DFT results

1. VTaNbC3 [I4mm]: DFT-r2SCAN density of states within about 0.2 eV of the Fermi energy 0.393 states/eV per atom
2. YbPtBi [F-43m]: DFT-HSE06 density of states within about 0.4 eV of the Fermi energy 1.179 states/eV per atom
3. SnSi2Se6 [C2/c]: DFT-HSE06 calculated band gap 2.17 eV
4. Nb3MoRu2 [Cmmm]: DFT-r2SCAN density of states within about 0.2 eV of the Fermi energy 0.679 states/eV per atom